Computed values

formula, space group, theory, V/N [Å3/atom]
YPt2Sn, Fm-3m, LDA, 18.5
Sc2InN3, Immm, PET-MAD-S 1.6 (machine-learned potential), 11.8